- I4/mmm Ca2ZnN2(001) on I-42m Cu2HgSiTe4(110): r²SCAN+rVV10 ideal work of separation 0.808 J/m^2, shortest nearest-neighbour distance across the interface 1.81 Å, interfacial dipole energy -2.68 eV
- Na (110)/KBr (001) stack: r²SCAN+rVV10 (remark: this method failed a lab check: a work of adhesion's change between two substrates) ideal work of separation 0.150 J/m^2, work of adhesion Wad (at most 2γ_metal) 0.154 J/m^2, equilibrium wetting angle θeq 114 °
- CaAs2P (space group P-1): r²SCAN density ρ 4.09 g cm⁻³, decomposition energy (negative if stable) 5 meV/atom, cohesive energy (E_coh) 3.50 eV atom⁻¹
- I41/amd Sn(110) on P63/mmc Nb4AlC3(0001): r²SCAN+rVV10 ideal work of separation 3.11 J/m^2, shortest nearest-neighbour distance across the interface 2.87 Å, ΔΦ (Sn relative to Nb4AlC3) -0.0632 eV
- tetragonal NiF2 (100) covered by monoclinic LaTaO4 (100), coincidence cell 2: r²SCAN+rVV10 with HSE06 band edges Ev(LaTaO4) - Ev(NiF2) 0.962 eV, Ec(LaTaO4) - Ec(NiF2) -0.0280 eV
- Pmc21 ScAlN2(010) [wurtzite (10-10)] on Cmcm CsCuO(100), fit 3: r²SCAN+rVV10 with HSE06 band edges Ev(ScAlN2) - Ev(CsCuO) -0.496 eV, Ec(ScAlN2) - Ec(CsCuO) 1.53 eV
- cubic ZrO2 (111) covered by rhombohedral KYS2 (0001): r²SCAN+rVV10 with HSE06 band edges Ev(KYS2) - Ev(ZrO2) 4.33 eV, Ec(KYS2) - Ec(ZrO2) 2.58 eV
- rhombohedral ZnPdF6 (01-12)/orthorhombic SrCO3 (101) interface: r²SCAN+rVV10 ideal work of separation 0.782 J/m^2, shortest nearest-neighbour distance across the interface 2.00 Å, interfacial dipole energy 1.90 eV
- fcc Pt (111)/orthorhombic Ca2Ga2O5 (010) interface: r²SCAN+rVV10 shortest nearest-neighbour distance across the interface 1.96 Å, interfacial dipole energy 0.769 eV
- Fd-3m Ge(111) on Pnma CaH2(001): r²SCAN+rVV10 ideal work of separation 1.17 J/m^2, shortest nearest-neighbour distance across the interface 1.62 Å, interfacial dipole energy 1.05 eV
- Cmc21 Rb2S3(010) on Pm-3m SrTiO3(100): r²SCAN+rVV10 ideal work of separation 0.810 J/m^2, shortest nearest-neighbour distance across the interface 2.64 Å, interfacial dipole energy -2.02 eV
- interface between Os and a-SiO2: r²SCAN with HSE06 band edges (remark: a learned potential made the glass; doubtful) p-type Schottky barrier 4.60 eV
- cubic PtP2 (110)/tetragonal CuGaS2 (101) interface: r²SCAN+rVV10 ideal work of separation 1.24 J/m^2, shortest nearest-neighbour distance across the interface 2.23 Å, interfacial dipole energy 0.0829 eV
- monolayer GeS on Ag(111): r²SCAN+rVV10 unrelaxed W_sep 0.811 J/m^2, out-of-plane spacing between the 2D layer and the electrode 2.62 Å, contact work function 4.50 eV, sheet-induced vacuum level shift -0.254 eV
- monoclinic XeF4 (11-1)/zircon-type ZrSiO4 (110) interface: r²SCAN+rVV10 ideal work of separation 0.990 J/m^2, shortest nearest-neighbour distance across the interface 1.97 Å, interfacial dipole energy -0.244 eV
- tetragonal Cu2S (101) covered by cubic AlAs (110), coincidence cell 2: r²SCAN+rVV10 with HSE06 band edges Ev(AlAs) - Ev(Cu2S) -0.0330 eV, Ec(AlAs) - Ec(Cu2S) 0.630 eV